| Crystal | Space group | Case | Theory | Remark | VBM depth below vacuum [eV] |
|---|---|---|---|---|---|
| GeBi₂Te₄ | No. 160 | 2D slab, layer number N = 1 | HSE | doubtful: the step to a band edge, which was taken from another method's bands, may not hold here | 5.5 |